DFT results

ordered Mg₀.₅Cd₀.₅S [No. 59], (0 1 0) slab, 10.6 Å thick by WC => electron affinity 3.93 eV
uranyl metaborate (UB₂O₆), sheet by BEEF-vdW => electron affinity 5.86 eV
cadmium oxide (CdO) [No. 140], (1 0 0) slab, 7.6 Å thick by hybrid DFT (HSE06) => electron affinity 4.19 eV
Hf₂TiS₄Se₂, neutral selenium antisite on the sulfur site (next to 2 Hf and 1 Ti) in a sheet, 27-atom supercell by hybrid DFT (HSE06) => electron affinity 5.21 eV
BaBi2O6 [Fddd], (010) surface, 4.0 Å film by HSEsol => electron affinity 4.84 eV
cadmium telluride (CdTe) [No. 61], (0 1 0) slab, 9.2 Å thick by DFT (LDA) => electron affinity 4.14 eV [measured: CdTe (F-43m): electron affinity 4.2 eV]
ordered Hf₀.₇₅Ti₀.₂₅S₁.₂₅Se₀.₇₅ [No. 8], sheet, 1 monolayer by r²SCAN+D3(BJ) => electron affinity 5.40 eV
magnesium boron nitride (Mg₃BN₃) [No. 176], (0001) slab, 4.5 Å thick by sX-LDA => electron affinity 3.01 eV